Computed values

Task: estimate the ωB97X-D3(BJ) result for the transition state of the gas-phase ligand exchange Mo(CH2CHCH2)Cp(CO)2 + SiH2Cl2 → MoHCp(CO)2 + SiHCl2CH2CHCH2 (on the singlet potential energy surface).
Answer: breaking Mo–C bond length 2.36 angstrom, order of the breaking molybdenum-carbon bond from Mayer analysis 0.86, breaking Si–H bond length 1.60 angstrom, order of the breaking silicon-hydrogen bond from Mayer analysis 0.56, distance between the Mo and H atoms of the bond being made 1.84 angstrom and Mayer bond order of the developing molybdenum–hydrogen bond 0.37